compound, symmetry, case, lab value, method, remark, result
(110) Ga5CuCo4 surface, P4/mmm, film thickness 4.0 Å, -, DFT (PBEsol), doubtful, spin polarisation of the electronic states near the Fermi level -67.80 %
TiHf3S2Se6, C2, "2D sheet, 1-layer", -, HSE06+D3, -, computed band gap 1.0 eV
BSe, R-3m, -, -, r²SCAN+D3(BJ), -, computed band gap 2.1 eV
Al11Hf5, P4mm, "neutral Al vacancy (VAl) (site 4 of 7), 32-atom supercell", -, DFT (PBEsol), -, density of states within about 0.4 eV of the Fermi energy 0.401 states/eV per atom
Li3Al2GaO6, C2/m, -, -, SevenNet-0 (machine-learned potential), -, E_form -2.5 eV/atom
Pt3CoFe2, -, "(010) surface slab, film thickness ca. 11 Å, Miller indices {110} in the underlying tetragonal lattice, Cu substitution at the outermost Fe positions", -, r2SCAN meta-GGA, -, WF 4.9 eV
2H-niobium ditelluride, -, "2D sheet, 2 monolayers", -, r²SCAN+D3(BJ), -, mean nearest-neighbour distance 2.797 Å; separation of the outermost nuclei along the surface normal 10.46 Å; average interlayer spacing 6.804 Å
CuRh2Zr, P4/mmm, "neutral C interstitial (C_i), 32-atom supercell, elemental reference states", -, DFT-LDA, doubtful: it includes the strain energy of another functional's geometry, defect formation energy -1.0 eV
Mn2TiO6, P-31m, "neutral O vacancy (VO), 27-atom supercell", -, HSE06 hybrid DFT, not the ground state, computed largest gap near E_F 2.077 eV; computed HOMO-LUMO energy gap ΔE_HL 2.077 eV; total magnetization of the cell 20 μ_B; largest atomic spin magnetic moment 3.637 μ_B
(110) Zn5Cu4Rh surface, P4/mmm, film thickness 8.3 Å, -, rev-vdW-DF2, -, density of states within about 0.2 eV of the Fermi energy 0.389 states/eV per atom
V4AuCuC2, P-6m2, "(11-20) surface, 7.2 Å film", -, DFT (PBEsol), -, WF 4.2 eV
Hf2Ni2Si3, P21/m, "Ge substituting for Si (3-fold site), 1 in 12", -, BEEF-vdW, doubtful: it includes the strain energy of another functional's geometry, energy of substitution 0.6 eV
UBa2Na2O2S4, P-1, "Cd dopant on a Na site (CdNa), 25% Cd doping", -, r²SCANh, -, total magnetization of the cell 1 μ_B; largest atomic spin magnetic moment 1.103 μ_B
(100) Ga2Co5Mn surface, I4/mmm, film thickness 10.0 Å, -, PET-OMat-S (machine-learned potential), -, surface energy per unit area 1.7 J m-2
Al5Cr2Hf, C2/m, "neutral Hf on the Al site (HfAl) (next to 8 Al and 4 Hf), 32-atom supercell, elemental reference states", -, DFT (PBEsol), -, defect formation energy 1.0 eV
SnTiSrBaO6, F-43m, -, -, WC, doubtful: the cell and its end members may not have kept one structure, enthalpy of mixing ΔH_mix from the Fm-3m end members Ba2TiSnO6 and Sr2TiSnO6 4.742 meV per atom
Sc4Sb3Se, Cmmm, "neutral interstitial Sc (Sc_i), 32-atom supercell", -, HSE06 hybrid DFT, -, density of states within about 0.4 eV of the Fermi energy 0.318 states/eV per atom
RuOsK2O6, R-3m, -, -, r2SCAN meta-GGA, doubtful, ρ_calc 6.513 g/cm³; mean nearest-neighbour distance 2.097 Å; a-axis length 5.517 Å; c-axis length 27.02 Å; mean interatomic distance between osmium and its 6 nearest neighbouring atoms 1.942 Å
CuHf4P, P4/mcc, -, -, optB86b-vdW, -, density of states within about 0.4 eV of the Fermi energy 0.831 states/eV per atom
Al6NiRhCo4, Imm2, -, -, r2SCAN meta-GGA, -, computed band gap 0.0 eV
(100) ordered CdS0.2Te0.8 surface, I-4m2, film thickness 6.8 Å, -, r²SCAN+SOC, doubtful: it includes the strain energy of another functional's geometry, surface energy per unit area 0.3 J m-2
Rh5V, -, "(010) surface slab, approximately 11 Å thick", -, TM, -, density of states within about 0.2 eV of the Fermi energy 1.005 states/eV per atom
(010) yttrium zirconate surface, C2/m, film thickness 4.7 Å, -, DFT (PBEsol), -, surface energy per unit area 1.3 J m-2
Al3Ga2N3P2, R3m, "Si dopant on a P site (SiP) (next to 1 Al and 3 Ga), 1/8 substitution", -, MS-PBEl, -, density of states within about 0.4 eV of the Fermi energy 0.096 states/eV per atom
Cu4AgPtNi2, Pmm2, -, -, r2SCAN meta-GGA, -, mean interatomic distance between platinum and its 12 nearest neighbouring atoms 2.617 Å
(010) VTi2Si2Ge surface, Cmmm, film thickness 8.6 Å, -, r2SCAN meta-GGA, -, WF 3.8 eV
hcp nickel, -, -, "a = 2.5, c = 4.09 Å (α, hcp); Ni (fcc, Fm-3m): density = 8880 kg/m³, or 8.88 g/cm³", DFT (PBEsol), -, a-axis length 2.445 Å; c-axis length 4.017 Å; ρ_calc 9.376 g/cm³; mean nearest-neighbour distance 2.445 Å; min. internuclear distance 2.445 Å
SnCa2GeSe4, P2/m, -, -, WC, -, computed largest gap near E_F 0.885 eV; computed HOMO-LUMO energy gap ΔE_HL 0.885 eV
NaCl-type cadmium telluride, -, -, -, PBEsol+SOC, -, density of states within about 0.4 eV of the Fermi energy 0.457 states/eV per atom
Nb4Mo3TaHf4, I4mm, -, -, PET-OMat-S (machine-learned potential), -, modulus of rigidity (Hill average) 14.37 GPa; isotropic Young's modulus in the Voigt–Reuss–Hill (VRH) scheme 41.62 GPa; ω_max(Γ) of the simulation cell 217.9 cm-1; enthalpy of mixing ΔH_mix from the P4/nmm end members HfTaNb and HfMoNb 11.97 meV per atom; ν (Hill average) 0.448
Ca2MgSe3, Immm, -, -, r2SCAN meta-GGA, -, a-axis length 4.075 Å; b 5.841 Å; c-axis length 12.25 Å
ordered W0.5Mo0.5Al, P4mm, -, -, PBEsol+DMFT, -, highest long-lived on-site d-electron moment in the paramagnetic (PM) phase 0.096 μ_B; instantaneous d-shell moment (maximum over sites) 1.713 μ_B; effective mass enhancement 1.040